Computed values

Mn at the Σ5 (210)[001] symmetric tilt grain boundary in bcc Mo, substituting on the most open Mo site, one solute atom per 0.89 nm²
functional: r2SCAN
remark: this method missed its lab check
segregation energy from a substitutional site in bulk Mo (negative if bound): -0.19 eV